Simulation summary

gas-phase dissociative ionization e⁻ + SnMe2(OH)2 → SnMe(OH)2 + CH3⁺ + 2 e⁻ / PBE0-D3(BJ)//ωB97X-D3(BJ) (remark: not checked against measurements) / thermodynamic energy threshold E_thr at 0 K 12.78 eV
H/Si(100)-(2×1) at 1 ML coverage (one H on each dimerized Si), band of the Si-H stretch of SiH bonded to three Si (3 modes per cell) at the reacting site before the step Si-H* + Hf(NEtMe)4 → Si-Hf(NEtMe)3* + HNEtMe, simulation cell of 1.2 nm² / rev-vdW-DF2 (remark: not checked against measurements) / IR band intensity per simulation cell (electric field along the surface normal) 52 km/mol
monoclinic ZrO2 [P21/c], Re on Zr's site, net spin 2 μB at charge +1 and 3 μB at charge 0 / r2SCAN meta-GGA (remark: a lower electronic state was found; the host also self-traps holes; such values missed their lab check) / emission linewidth at 0 K for hole capture by the 0 charge state 0.45 eV
solid Y(C11H20NO2)3 (C11H20NO2 has SMILES COCCN=C(C)C=C([O-])C(C)(C)C), molecular solid, P-1, 2 f.u. per primitive cell, assumed isostructural with the erbium analogue / r2SCAN+rVV10//rev-vdW-DF2 (remark: the same calculation in rev-vdW-DF2 missed its lab check on differences between like compounds) / electronic energy change on sublimation (no vibrational terms) 192.0 kJ/mol / ΔH_subl at 298 K (est., static energy less 2RT) 187.1 kJ/mol
CH2CHCHCH2O* → CH2CHCHCHO* + H* on Ir(211) / r2SCAN+rVV10//rev-vdW-DF2 (remark: the same calculation in rev-vdW-DF2 missed its lab check) / activation energy from the adsorbed reactant 0.69 eV
single adatom of Cu on Ta(110) with one quarter of its top-layer sites taken by Ni / transition-state theory on RPBE with PBEsol's prefactor (remark: not checked against measurements; the added element's arrangement is assumed; the prefactor is assumed, and may be tenfold off) / site-exchange rate per path with a top-layer atom, 25 °C 9.2 s⁻¹ / site-exchange rate per path with a top-layer atom, 100 °C 1900 s⁻¹ / site-exchange rate per path with a top-layer atom, 250 °C 780000 s⁻¹ / site-exchange rate per path with a top-layer atom, 400 °C 2.2e+07 s⁻¹
amorphous InZnO_x (In/Zn = 1/3), O atom (bonded to 1 In and 4 Zn; 2.92 Å from the defect) at an O vacancy holding two H (charge 0; as two H on metals; the missing O was bonded to 1 In and 3 Zn; nearest metals Zn at 2.1 Å, Zn at 2.1 Å, Zn at 2.3 Å, In at 2.3 Å and Zn at 3.2 Å) / HSE06 on r2SCAN geometries (remark: such values missed their lab check; a learned potential made the glass) / C_Q (e²qQ/h) of ¹⁷O 1.62 MHz
tetragonal (P42/nmc) Hf0.5Zr0.5O2 with Sc on 6.25% of the cation sites, compensating vacancies on 1.56% of the O sites and uncompensated vacancies on 1.56% of the O sites, stress-free, one quasi-random Hf15Zr15Sc2O62 cell / r2SCAN+rVV10 (remark: not checked against measurements) / computed band gap (counting any defect levels) 1.50 eV
FSG dielectric (SiOF) with [F] = 7 at.% (Si36F8O68), reaction Si-F + HCl → Si-Cl + HF of one molecule with one Si-F bond, one representative bond, length 1.57 Å, reacting Si center with 1 F and 3 O neighbors, departing F with 1 Si / PBE0-D3(BJ) on r2SCAN+rVV10 geometries (remark: barely checked against measurements; the glass is a bond-switching model; probably about 0.2 eV too low, to judge by coupled cluster on molecules) / relative TS energy ΔE_TS (w.r.t. the gas-phase reactant and guest-free glass) 1.64 eV / E_act with respect to the molecule's most favorable state next to the bond 2.02 eV
reaction Al(N(CH3)2)2(Cp)* → Al(N(CH3)2)2* + (Cp)* on Al-terminated RuAl(100) / harmonic transition-state theory on r2SCAN+rVV10//rev-vdW-DF2 (remark: the same calculation in rev-vdW-DF2 missed its lab check on barriers) / log10 of the forward rate coefficient in s⁻¹ at 200 °C 9.2 / log10 of the forward rate coefficient in s⁻¹ at 300 °C 10.1 / log10 of the forward rate coefficient in s⁻¹ at 400 °C 10.7 / log10 of the reverse rate coefficient in s⁻¹ per surface site at 300 °C, for unit coverages of the reacting species 10.1 / common logarithm of the reaction probability per molecule striking the surface from the gas at 300 °C 0.0
the reaction CH3C* → CH3* + C* on Si-terminated PtSi(011) (axes b < a < c) / harmonic transition-state theory on rev-vdW-DF2 (remark: this method missed its lab check on barriers; the surface itself rearranges) / log10 of the forward rate coefficient in s⁻¹ at 200 °C -14.4 / log10 of the forward rate coefficient in s⁻¹ at 300 °C -9.5 / log10 of the forward rate coefficient in s⁻¹ at 400 °C -6.0
interstitial B in the subsurface of Al/Sc-terminated Al3Sc(111), B coverage of 1.1 atoms/nm², most favorable site 2.15 to 4.3 Å beneath the surface / rev-vdW-DF2 (remark: a host atom moved far off its site) / Δr_max (host atoms) 1.33 Å / elastic energy of the host crystal 1.37 eV
gas-phase reaction MoFCl4 → MoFCl3 + Cl / a collision-limit estimate on r2SCAN-D4//PBE0-D3(BJ) (remark: not checked against measurements) / log10 of the upper-bound first-order rate constant (s⁻¹) in the high-pressure limit at 200 °C -8.4 / log10 of the upper-bound first-order rate constant (s⁻¹) in the high-pressure limit at 300 °C -4.0 / log10 of the upper-bound first-order rate constant (s⁻¹) in the high-pressure limit at 400 °C -0.9
La2O3 in non-crystalline form, reaction La-O + HF → La-F + H-O of one molecule with one La-O bond, for cleavage of one 2.36 Å bond selected for a low transition-state energy, where the attacked La has 6 O neighbors and the departing O has 3 La neighbors, with angles of 106° and 106° to the bond at that O / r2SCAN on r2SCAN+rVV10 geometries (remark: the same calculation in r2SCAN+rVV10 missed its lab check on reaction energies; a learned potential made the glass; other bonds change too; the search is unsure in glasses with a metal; the molecule falls apart with no barrier; the attacked bond doesn't fully break) / reaction energy relative to the gas-phase molecule and the pristine glass (negative = exothermic) -2.42 eV
Hf0.5Zr0.5O2:Ge (9.38 cat%) in the monoclinic P21/c phase, zero stress, one Zr15Hf14Ge3O64 special quasirandom structure (SQS) / HSE06 on r2SCAN+rVV10 geometries (remark: not checked against measurements) / computed band gap (counting any defect levels) 5.39 eV
acetylacetone (enol) adsorbed on α-cristobalite SiO2(101) with 4.9 Si-CH3 per nm², coverage 0.61 per nm², intact / HSE06-D3//r2SCAN+rVV10 (remark: not checked against measurements; at best metastable, as a reacted form is lower in r2SCAN+rVV10) / ΔE_ads (negative means binding) -0.41 eV
gaseous Co(NH2)⁺, quartet, cation of: amidocobalt / r2SCAN-D4//ωB97X-D3(BJ) (remark: the doublet is spin-contaminated, so the true gap may differ much) / relative electronic energy of the doublet state (quartet = 0) 0.48 eV
H-covered Si(001)-2×1, strained by −3.0% in its plane, neutral Sn atom on Si's site, 2.22 nm² cell / HSE06-D3(BJ)//r2SCAN+rVV10 (remark: its k-points omit Γ, so the gap may be too wide) / computed gap of the thin slab with its surface states (with Sn in the third atomic layer (between the dimer rows)) 1.54 eV / highest occupied level of the slab (with Sn in the third atomic layer (between the dimer rows), relative to vacuum) -5.09 eV / lowest unoccupied level of the slab (with Sn in the third atomic layer (between the dimer rows), relative to vacuum) -3.55 eV / computed gap of the thin slab with its surface states (with Sn in the third atomic layer (under a dimer row)) 1.54 eV / highest occupied level of the slab (with Sn in the third atomic layer (under a dimer row), relative to vacuum) -5.12 eV / lowest unoccupied level of the slab (with Sn in the third atomic layer (under a dimer row), relative to vacuum) -3.58 eV
am-Ga2O3, O atom (bonded to 4 Ga; 3.86 Å from the defect) at interstitial H (charge +1; as a hydroxyl; nearest metals Ga at 2.3 Å, Ga at 2.3 Å, Ga at 2.8 Å, Ga at 2.8 Å and Ga at 3.2 Å) / r2SCAN meta-GGA (remark: such values missed their lab check; a learned potential made the glass) / C_Q (e²qQ/h) of ¹⁷O -3.08 MHz / η_Q 0.79
gas-phase dissociative ionization e⁻ + InCl2(NMe2) → InCl(NMe2)⁺ (as loosely held pieces) + Cl + 2 e⁻ / B2GP-PLYP-D3(BJ)//ωB97X-D3(BJ) (remark: not checked against measurements) / thermodynamic energy threshold E_thr at 0 K 8.91 eV
amorphous 1:1:2 indium-gallium-zinc oxide, O atom (bonded to 1 In, 1 Ga and 2 Zn; 3.74 Å from the defect) at an O vacancy (charge 0; the missing O was bonded to 1 In and 2 Zn; nearest metals In at 1.8 Å, Zn at 1.8 Å, Zn at 2.2 Å, Zn at 2.8 Å and In at 3.4 Å) / r2SCAN meta-GGA (remark: such values missed their lab check; a learned potential made the glass) / C_Q (e²qQ/h) of ¹⁷O -3.27 MHz / η_Q 0.45
CH2CH* → CH2C* + H* on Ru(10-15) / harmonic transition-state theory on RPBE//rev-vdW-DF2 / log10 of the forward rate coefficient in s⁻¹ at 200 °C 12.5 / log10 of the forward rate coefficient in s⁻¹ at 300 °C 12.7 / log10 of the forward rate coefficient in s⁻¹ at 400 °C 12.8 / log10 of the reverse rate coefficient in s⁻¹ per surface site at 300 °C, for unit coverages of the reacting species 6.0
the gas-phase reaction GeMe3Cl → GeMe2Cl + Me / ωB97M(2)//PBE0-D3(BJ) / enthalpy of bond dissociation at 298 K 343.2 kJ/mol
clean InP (110) facet, reaction Al (adatom) + In (top layer) → Al (top layer) + In (adatom) (an adatom's exchange into the top layer), surface supercell of 1.47 nm² / rev-vdW-DF2//r2SCAN+rVV10 (remark: not checked against measurements; its electronic state is in doubt) / energy barrier 0.75 eV / reverse reaction barrier measured from an intermediate 1.69 eV